r2SCAN+rVV10 run on PdK2H4(101) surface (space group I4/mmm, no. 139) finished: ionisation energy = 4.5 eV
DFT (PBE) run on Pb2Rh3S2(0001) surface (space group R-3m, no. 166) finished: workfunction = 4.4 eV
DFT (r2SCAN) run on Pt2Ba2SiAs(100) surface (space group P21, no. 4) finished: surface energy per unit area = 0.7 J/m²
r2SCAN+rVV10 run on VTi4GaO12 (space group P1, no. 1) finished: E_form = -3.0 eV/atom
DFT (r2SCAN) run on Bi2Pb2Te5(0001) surface (space group P-3m1, no. 164) finished: workfunction = 5.6 eV
RPBE run on Au4La3Ge4(114) surface (space group Immm, no. 71) finished: RPBE adsorption energy of H = -0.13 eV
r2SCAN+rVV10 run on Pt3Th7 (space group P63mc, no. 186) finished: mean atomic volume = 28 Å³/atom
hybrid DFT (HSE06) run on Os6Mg15Sb2H36 (space group Imm2, no. 44) finished: calculated band gap Eg = 2.8 eV